## amorphous InGaZnO4 with a low mass density of 5.24 g cm⁻³, O atom (bonded to 1 In and 2 Ga; 3.63 Å from the defect) at interstitial H (charge -1; as a hydroxyl; nearest metals Ga at 2.5 Å, In at 2.6 Å, Zn at 2.8 Å, In at 3.0 Å and In at 3.1 Å)
LAK on r²SCAN geometries results
remark: such values missed their lab check; a learned potential made the glass; metals trap two of the electrons, and in HSE06 such forms are almost never as stable as charge +1
nuclear quadrupole coupling constant C_Q of ¹⁷O: 4.92 MHz